{"compound": "Rh(MeCp) adsorbed on Rh(211) precovered with 5.6 O per nm²", "system": "1.07 nm² cell", "method": "RPBE//rev-vdW-DF2", "remark": "the same calculation in rev-vdW-DF2 missed its lab check on clean surfaces; the search may have missed a lower arrangement of the layer", "E_form (ref. Rh(s), CH₄(g), H₂(g)) [eV]": 6.79}